Calculated properties

Task: estimate the r2SCAN ΔSCF on r2SCAN+rVV10 geometries result for a C atom (bonded to 3 H and C; 2.8 Å above the adsorbate-free surface's top heavy atom) of intact adsorbed SiMe3(NEt2) on dried amorphous SiO2, with strained, exposed Si and 1.4 free OH per nm² (coverage 0.69 per nm²) (remark: not checked against measurements; one small patch, and a learned potential made the glass; the surface is metastable, as it has a lower form).
Answer: core-level C 1s binding-energy shift (relative to C bonded to 3 H and C in gaseous SiMe3(NEt2)) 1.17 eV, initial-state part of the C 1s shift (relative to C bonded to 3 H and C in gaseous SiMe3(NEt2)) 1.78 eV and final-state (screening) part of the C 1s shift (relative to C bonded to 3 H and C in gaseous SiMe3(NEt2)) -0.61 eV